Computed values

crystal & space group & case & theory & result & experiment \\
\hline
WSeTe & P6$_3$mc & - & PBE+D3(BJ) & a 3.387 Å; c 13.24 Å & - \\
ordered Ge$_{0.5}$Si$_{0.5}$O$_2$ & P-42$_1$m & - & DFT-PBE & a 4.358 Å; c 5.607 Å; density 5.136 g cm⁻³; average distance from each atom to its closest neighbor 1.803 Å; smallest interatomic separation 1.786 Å & - \\
MoTaCN & P-6m2 & $\mathrm{O_{N}}$, 1-in-8 replacement & DFT-PBEsol & a 3.638 Å; c 4.267 Å; mean dopant-site bond length (CN = 5) 2.294 Å; relative variation of the volume per atom 0.946 % & - \\
CsBC$_7$ & Amm2 & - & DFT-PBEsol & a 5.937 Å; cell parameter along the b axis 5.054 Å; c 8.757 Å & - \\
ordered Ga$_{0.5}$Al$_{0.5}$As & P3m1 & - & DFT-PBEsol & a 4.011 Å; c 6.600 Å; density 4.452 g cm⁻³; average distance from each atom to its closest neighbor 2.460 Å; smallest interatomic separation 2.455 Å & - \\
Na$_3$NO$_3$ & I4cm & - & DFT-PBEsol & a 6.360 Å; c 9.110 Å & - \\
Pb2ZrTiO6 & P4mm & Nb substituting for Zr, 1 in 4 & DFT-PBEsol & a 3.999 Å; c 8.294 Å; mean dopant-site bond length (CN = 5) 1.945 Å; relative variation of the volume per atom -1.153 % & - \\
Ti$_2$ZrHfSi$_4$ & Pm & $\mathrm{As_{Si}}$ (site 3 of 4), x_As = 6.25% & DFT-PBE & a 5.165 Å; cell parameter along the b axis 3.732 Å; c 6.780 Å; mean dopant-site bond length (CN = 9) 2.687 Å; relative variation of the volume per atom 0.416 % & - \\
Nb$_4$C$_3$ & R-3m & - & DFT-PBEsol & a 3.123 Å; c 30.43 Å & a = 3.14, c = 30.1 Å (laitakarite type) \\
Al5InP3As3 & Cm & Si substituting for As (site 2 of 2), 16.7% Si & DFT-PBEsol & a 6.873 Å; cell parameter along the b axis 11.88 Å; c 6.968 Å; mean dopant-site bond length (CN = 4) 2.451 Å; relative variation of the volume per atom -0.073 % & - \\
Mo$_5$Ge$_3$ & I4/mcm & $\mathrm{In_{Ge}}$ (next to 2 Ge and 8 Mo), x_In = 8.33% & DFT-PBE & a 9.948 Å; c 5.018 Å; mean dopant-site bond length (CN = 10) 2.753 Å; relative variation of the volume per atom 1.622 % & - \\
Ti$_2$ZrPb$_3$O$_9$ & P4mm & - & DFT (LDA) & a 3.924 Å; c 12.37 Å & - \\